* a-InGaZnO4 (low density, 5.53 g/cc), Ga atom (bonded to 4 O; 3.01 Å from the defect) at an O vacancy holding one H (charge -1; as H on metal; the missing O was bonded to 4 In; nearest metals In at 1.9 Å, In at 2.0 Å, In at 2.5 Å, In at 2.7 Å and Ga at 3.6 Å): LAK on r²SCAN geometries (remark: such values missed their lab check; a learned potential made the glass; metals trap two of the electrons, and in HSE06 such forms are almost never as stable as charge +1; includes a lasting rearrangement of the glass) quadrupole coupling C_Q of ⁷¹Ga 11.6 MHz